HSE06 predicts that a pair made of an aluminum-on-titanium substitution and an yttrium-on-titanium substitution in anatase (titanium dioxide) (most stable geometry for each charge state) (remark: an unsure charge correction; its two charges lie on unlike sites or axes; not checked against measurements) has a (0/-2) charge transition level above the VBM at +1.5% hydrostatic volume change of 1.314 eV and an ε(0/-2) − E_VBM for the lowest-energy orientation under [100] uniaxial stress at +1% strain of 1.271 eV.